Simulation summary

Formula	Symmetry	Functional	Remark	Energy relative to the composition-weighted average of ZrSnO4 and ZrTiO4 in their I41/amd forms [meV/atom]
Zr2TiSnO8	I-4m2	revPBE	doubtful: it includes the strain energy of another functional's geometry	8.133